Computed values

KBaBi in F4̄3m, #216, temperature: 300 by r2SCAN → largest principal value of the r2SCAN BTE lattice thermal conductivity tensor at 300 K 2.69 W/(m·K), average lattice thermal conductivity κL at 300 K without isotope scattering (Boltzmann transport equation, r2SCAN) 2.70 W/(m·K), four-phonon contribution to the total scattering rate of heat-carrying phonons at 300 K (BTE, r2SCAN) 9.3 %, Λ50 at 300 K (phonon BTE, r2SCAN) 50.9 nm, lattice thermal conductivity along the a axis at 300 K from the Boltzmann transport equation with r2SCAN 2.69 W/(m·K), component of the lattice thermal conductivity tensor along b at 300 K (DFT-r2SCAN, BTE) 2.69 W/(m·K)
ordered Sn₀.₂Ge₀.₈Te in R3m, #160, temperature: 300 by r2SCAN+rVV10 → largest principal value of the r2SCAN BTE lattice thermal conductivity tensor at 300 K 2.53 W/(m·K), average lattice thermal conductivity κL at 300 K without isotope scattering (Boltzmann transport equation, r2SCAN) 2.17 W/(m·K), four-phonon contribution to the total scattering rate of heat-carrying phonons at 300 K (BTE, r2SCAN) 15.4 %, Λ50 at 300 K (phonon BTE, r2SCAN) 8.4 nm, lattice thermal conductivity along the a axis at 300 K from the Boltzmann transport equation with r2SCAN 2.53 W/(m·K), component of the lattice thermal conductivity tensor along b at 300 K (DFT-r2SCAN, BTE) 2.53 W/(m·K)
zinc-blende MgSe, temperature: 300 by r2SCAN+rVV10 → largest principal value of the r2SCAN BTE lattice thermal conductivity tensor at 300 K 25.37 W/(m·K), average lattice thermal conductivity κL at 300 K without isotope scattering (Boltzmann transport equation, r2SCAN) 27.91 W/(m·K), four-phonon contribution to the total scattering rate of heat-carrying phonons at 300 K (BTE, r2SCAN) 16.4 %, Λ50 at 300 K (phonon BTE, r2SCAN) 84.4 nm, lattice thermal conductivity along the a axis at 300 K from the Boltzmann transport equation with r2SCAN 25.37 W/(m·K), component of the lattice thermal conductivity tensor along b at 300 K (DFT-r2SCAN, BTE) 25.37 W/(m·K)
NaCl-type SrTe by r2SCAN+rVV10 → largest principal value of the r2SCAN BTE lattice thermal conductivity tensor at 300 K 11.19 W/(m·K)
MgAl₂SiP₄ in Pmn2₁, #31 by r2SCAN+rVV10 → largest principal value of the r2SCAN BTE lattice thermal conductivity tensor at 300 K 34.81 W/(m·K)
Pb3BiNiNb3O13 in Cc, temperature: 300 by r2SCAN (remark: without scattering by spins) → largest principal value of the r2SCAN BTE lattice thermal conductivity tensor at 300 K 1.00 W/(m·K), average lattice thermal conductivity κL at 300 K without isotope scattering (Boltzmann transport equation, r2SCAN) 0.91 W/(m·K), lattice thermal conductivity along the a axis at 300 K from the Boltzmann transport equation with r2SCAN 0.86 W/(m·K), component of the lattice thermal conductivity tensor along b at 300 K (DFT-r2SCAN, BTE) 0.92 W/(m·K), lattice thermal conductivity along the c axis at 300 K (BTE, r2SCAN) 0.91 W/(m·K)
PbYBi₃Si₃O₁₃ in P6₃, #173, temperature: 300 by r2SCAN → largest principal value of the r2SCAN BTE lattice thermal conductivity tensor at 300 K 1.05 W/(m·K), average lattice thermal conductivity κL at 300 K without isotope scattering (Boltzmann transport equation, r2SCAN) 1.04 W/(m·K), four-phonon contribution to the total scattering rate of heat-carrying phonons at 300 K (BTE, r2SCAN) 19.2 %, Λ50 at 300 K (phonon BTE, r2SCAN) 13.4 nm, lattice thermal conductivity along the a axis at 300 K from the Boltzmann transport equation with r2SCAN 1.03 W/(m·K), component of the lattice thermal conductivity tensor along b at 300 K (DFT-r2SCAN, BTE) 1.03 W/(m·K)
wurtzite GaP, temperature: 300 by r2SCAN → largest principal value of the r2SCAN BTE lattice thermal conductivity tensor at 300 K 111.47 W/(m·K), average lattice thermal conductivity κL at 300 K without isotope scattering (Boltzmann transport equation, r2SCAN) 120.00 W/(m·K), four-phonon contribution to the total scattering rate of heat-carrying phonons at 300 K (BTE, r2SCAN) 18.8 %, Λ50 at 300 K (phonon BTE, r2SCAN) 1090.1 nm, lattice thermal conductivity along the a axis at 300 K from the Boltzmann transport equation with r2SCAN 111.47 W/(m·K), component of the lattice thermal conductivity tensor along b at 300 K (DFT-r2SCAN, BTE) 111.47 W/(m·K) [experimental value: GaP (F-43m): thermal conductivity = 0.77 W/(cm K), or 77 W/(m K) (300 K, n-type)]
NaZn₂ScO₄ in R3̄m, #166, temperature: 300 by r2SCAN → largest principal value of the r2SCAN BTE lattice thermal conductivity tensor at 300 K 15.88 W/(m·K), average lattice thermal conductivity κL at 300 K without isotope scattering (Boltzmann transport equation, r2SCAN) 13.20 W/(m·K), four-phonon contribution to the total scattering rate of heat-carrying phonons at 300 K (BTE, r2SCAN) 7.9 %, Λ50 at 300 K (phonon BTE, r2SCAN) 24.3 nm, lattice thermal conductivity along the a axis at 300 K from the Boltzmann transport equation with r2SCAN 15.88 W/(m·K), component of the lattice thermal conductivity tensor along b at 300 K (DFT-r2SCAN, BTE) 15.88 W/(m·K)
Al₄Rh₂O₉ in C2/m, #12 by r2SCAN → largest principal value of the r2SCAN BTE lattice thermal conductivity tensor at 300 K 43.47 W/(m·K)
TlCuHfS₃ in Cmcm, #63, temperature: 300 by r2SCAN → largest principal value of the r2SCAN BTE lattice thermal conductivity tensor at 300 K 2.18 W/(m·K), average lattice thermal conductivity κL at 300 K without isotope scattering (Boltzmann transport equation, r2SCAN) 1.51 W/(m·K), four-phonon contribution to the total scattering rate of heat-carrying phonons at 300 K (BTE, r2SCAN) 24.0 %, Λ50 at 300 K (phonon BTE, r2SCAN) 5.9 nm, lattice thermal conductivity along the a axis at 300 K from the Boltzmann transport equation with r2SCAN 2.18 W/(m·K), component of the lattice thermal conductivity tensor along b at 300 K (DFT-r2SCAN, BTE) 0.37 W/(m·K)
KNaCaSiS₄ in Cc, #9 by r2SCAN → largest principal value of the r2SCAN BTE lattice thermal conductivity tensor at 300 K 1.86 W/(m·K)
KTaW₂Si₆N₁₂ in P6̄2m, #189, temperature: 300 by r2SCAN → largest principal value of the r2SCAN BTE lattice thermal conductivity tensor at 300 K 113.10 W/(m·K), average lattice thermal conductivity κL at 300 K without isotope scattering (Boltzmann transport equation, r2SCAN) 81.40 W/(m·K), four-phonon contribution to the total scattering rate of heat-carrying phonons at 300 K (BTE, r2SCAN) 3.8 %, Λ50 at 300 K (phonon BTE, r2SCAN) 103.9 nm, lattice thermal conductivity along the a axis at 300 K from the Boltzmann transport equation with r2SCAN 113.10 W/(m·K), component of the lattice thermal conductivity tensor along b at 300 K (DFT-r2SCAN, BTE) 113.10 W/(m·K)
K₂CuVSe₂S₂ in C2, #5, temperature: 300 by r2SCAN → largest principal value of the r2SCAN BTE lattice thermal conductivity tensor at 300 K 0.93 W/(m·K), average lattice thermal conductivity κL at 300 K without isotope scattering (Boltzmann transport equation, r2SCAN) 0.57 W/(m·K), four-phonon contribution to the total scattering rate of heat-carrying phonons at 300 K (BTE, r2SCAN) 23.5 %, Λ50 at 300 K (phonon BTE, r2SCAN) 6.8 nm, lattice thermal conductivity along the a axis at 300 K from the Boltzmann transport equation with r2SCAN 0.47 W/(m·K), component of the lattice thermal conductivity tensor along b at 300 K (DFT-r2SCAN, BTE) 0.35 W/(m·K)
Cs₃YBiSb in Pbcm, #57, temperature: 300 by r2SCAN → largest principal value of the r2SCAN BTE lattice thermal conductivity tensor at 300 K 0.52 W/(m·K), average lattice thermal conductivity κL at 300 K without isotope scattering (Boltzmann transport equation, r2SCAN) 0.37 W/(m·K), four-phonon contribution to the total scattering rate of heat-carrying phonons at 300 K (BTE, r2SCAN) 11.9 %, Λ50 at 300 K (phonon BTE, r2SCAN) 9.7 nm, lattice thermal conductivity along the a axis at 300 K from the Boltzmann transport equation with r2SCAN 0.30 W/(m·K), component of the lattice thermal conductivity tensor along b at 300 K (DFT-r2SCAN, BTE) 0.29 W/(m·K)
Zn₂AuInTe₄ in I4̄, #82 by r2SCAN → largest principal value of the r2SCAN BTE lattice thermal conductivity tensor at 300 K 1.04 W/(m·K)
Cu₄TiSe₄ in R3m, #160, temperature: 300 by r2SCAN → largest principal value of the r2SCAN BTE lattice thermal conductivity tensor at 300 K 2.16 W/(m·K), average lattice thermal conductivity κL at 300 K without isotope scattering (Boltzmann transport equation, r2SCAN) 1.99 W/(m·K), four-phonon contribution to the total scattering rate of heat-carrying phonons at 300 K (BTE, r2SCAN) 13.3 %, Λ50 at 300 K (phonon BTE, r2SCAN) 72.8 nm, lattice thermal conductivity along the a axis at 300 K from the Boltzmann transport equation with r2SCAN 2.16 W/(m·K), component of the lattice thermal conductivity tensor along b at 300 K (DFT-r2SCAN, BTE) 2.16 W/(m·K)
K2CdZnP2 in Pmm2, temperature: 300 by r2SCAN+rVV10 → largest principal value of the r2SCAN BTE lattice thermal conductivity tensor at 300 K 2.80 W/(m·K), average lattice thermal conductivity κL at 300 K without isotope scattering (Boltzmann transport equation, r2SCAN) 2.15 W/(m·K), four-phonon contribution to the total scattering rate of heat-carrying phonons at 300 K (BTE, r2SCAN) 18.5 %, Λ50 at 300 K (phonon BTE, r2SCAN) 18.2 nm, lattice thermal conductivity along the a axis at 300 K from the Boltzmann transport equation with r2SCAN 2.80 W/(m·K), component of the lattice thermal conductivity tensor along b at 300 K (DFT-r2SCAN, BTE) 1.05 W/(m·K)
La₃AgIn₂S₈ in I4̄2d, #122, temperature: 300 by r2SCAN → largest principal value of the r2SCAN BTE lattice thermal conductivity tensor at 300 K 0.60 W/(m·K), average lattice thermal conductivity κL at 300 K without isotope scattering (Boltzmann transport equation, r2SCAN) 0.58 W/(m·K), four-phonon contribution to the total scattering rate of heat-carrying phonons at 300 K (BTE, r2SCAN) 16.3 %, Λ50 at 300 K (phonon BTE, r2SCAN) 12.2 nm, lattice thermal conductivity along the a axis at 300 K from the Boltzmann transport equation with r2SCAN 0.56 W/(m·K), component of the lattice thermal conductivity tensor along b at 300 K (DFT-r2SCAN, BTE) 0.56 W/(m·K)
Y₃AlTe₄Se₂ in Cmc2₁, #36, temperature: 300 by r2SCAN+rVV10 → largest principal value of the r2SCAN BTE lattice thermal conductivity tensor at 300 K 2.68 W/(m·K), average lattice thermal conductivity κL at 300 K without isotope scattering (Boltzmann transport equation, r2SCAN) 2.32 W/(m·K), four-phonon contribution to the total scattering rate of heat-carrying phonons at 300 K (BTE, r2SCAN) 3.9 %, Λ50 at 300 K (phonon BTE, r2SCAN) 51.3 nm, lattice thermal conductivity along the a axis at 300 K from the Boltzmann transport equation with r2SCAN 2.42 W/(m·K), component of the lattice thermal conductivity tensor along b at 300 K (DFT-r2SCAN, BTE) 1.80 W/(m·K)
HfSnO₄ in Pmmm, #47 by r2SCAN → largest principal value of the r2SCAN BTE lattice thermal conductivity tensor at 300 K 37.20 W/(m·K)
CaPt₃O₆ in Cmmm, #65, temperature: 300 by r2SCAN → largest principal value of the r2SCAN BTE lattice thermal conductivity tensor at 300 K 50.54 W/(m·K), average lattice thermal conductivity κL at 300 K without isotope scattering (Boltzmann transport equation, r2SCAN) 43.36 W/(m·K), four-phonon contribution to the total scattering rate of heat-carrying phonons at 300 K (BTE, r2SCAN) 4.4 %, Λ50 at 300 K (phonon BTE, r2SCAN) 165.5 nm, lattice thermal conductivity along the a axis at 300 K from the Boltzmann transport equation with r2SCAN 42.27 W/(m·K), component of the lattice thermal conductivity tensor along b at 300 K (DFT-r2SCAN, BTE) 35.47 W/(m·K)
zircon-type LuVO4 in I41/amd, temperature: 300 by r2SCAN → largest principal value of the r2SCAN BTE lattice thermal conductivity tensor at 300 K 7.48 W/(m·K), average lattice thermal conductivity κL at 300 K without isotope scattering (Boltzmann transport equation, r2SCAN) 6.82 W/(m·K), four-phonon contribution to the total scattering rate of heat-carrying phonons at 300 K (BTE, r2SCAN) 6.9 %, Λ50 at 300 K (phonon BTE, r2SCAN) 27.5 nm, lattice thermal conductivity along the a axis at 300 K from the Boltzmann transport equation with r2SCAN 6.48 W/(m·K), component of the lattice thermal conductivity tensor along b at 300 K (DFT-r2SCAN, BTE) 6.48 W/(m·K) [experimental value: thermal conductivity = 8 W/(m K) (single crystal, along c, undoped, approximate literature average)]
Li₃Sr₂NbP₄ in P3̄m1, #164, temperature: 300 by r2SCAN → largest principal value of the r2SCAN BTE lattice thermal conductivity tensor at 300 K 4.11 W/(m·K), average lattice thermal conductivity κL at 300 K without isotope scattering (Boltzmann transport equation, r2SCAN) 3.49 W/(m·K), four-phonon contribution to the total scattering rate of heat-carrying phonons at 300 K (BTE, r2SCAN) 5.2 %, Λ50 at 300 K (phonon BTE, r2SCAN) 55.6 nm, lattice thermal conductivity along the a axis at 300 K from the Boltzmann transport equation with r2SCAN 3.15 W/(m·K), component of the lattice thermal conductivity tensor along b at 300 K (DFT-r2SCAN, BTE) 3.15 W/(m·K)